* CoFe (Amm2), -1% [001] uniaxial strain: PBE density of states within about 0.2 eV of the Fermi level 0.888 states/eV per atom, spin polarisation near the Fermi level -63.53 %, largest spin moment on one atom 2.682 μB, energy relative to the unstrained cell 1.007 meV/atom, uniaxial stress, positive in tension -2.452 GPa [measured: unstrained CoFe (CuZn type, Pm-3m): ordered moment = 3 μB (for Fe, ordered state)]